With r2SCAN, we obtain for a Ga atom (bonded to 4 O; 3.58 Å from the defect) at an O vacancy (charge +2; the missing O was bonded to 2 In and 1 Zn; nearest metals In at 2.5 Å, Zn at 2.6 Å, In at 2.7 Å, Ga at 3.3 Å and Ga at 3.6 Å) in amorphous InGaZnO4 of low density (4.75 g/cm³) (remark: not checked against measurements; a learned potential made the glass; the structure isn't a minimum in HSE06; includes a lasting rearrangement of the glass; without the cell's charged background, about 0.2 eV higher per unit of positive charge; with the core hole its sign may differ) an initial-state gallium 1s core-electron binding energy minus its mean value in the film without defects of 0.25 eV and an initial-state gallium 1s core-electron binding energy minus that of the same atom without the defect of 0.22 eV.